ordered Mg0.8Cd0.2S (I-4m2, #119), (100) surface plane by r2SCAN => γ_surf 0.6 J/m²
lutetium sesquitelluride (Fddd, #70), (103) surface plane by r2SCAN => γ_surf 0.4 J/m²
Zr6N (P-31m), (2-1-12) surface by r2SCAN => γ_surf 1.9 J/m²
MgGa2SnN4 (I-42m, #121), (102) surface plane by r2SCAN+rVV10 => γ_surf 2.1 J/m²
Zr2Rh3Pd3 (Pmmm), (112) surface by r2SCAN => γ_surf 2.0 J/m²
Ag3AsSe4 (Pmn21, #31), (120) surface plane by r2SCAN (remark: perhaps lowered by a distortion) => γ_surf 0.2 J/m²
Li5TaO5 (C2/m, #12), (010) surface plane by r2SCAN => γ_surf 0.7 J/m²
HfTiIr (Imma), (013) surface by r2SCAN => γ_surf 2.5 J/m²
Ca4ZnSe5 (R3m, #160), (10-11) surface plane by r2SCAN+rVV10 => γ_surf 0.6 J/m²
zinc-blende MgSe (F-43m), (110) surface by r2SCAN => γ_surf 0.5 J/m²
Sc6MoO12 (R-3, #148), (21-31) surface plane by r2SCAN+rVV10 => γ_surf 1.2 J/m²
ordered CdSe0.5S0.5 (R3m, #160), (01-18) surface plane by r2SCAN+rVV10 => γ_surf 0.5 J/m²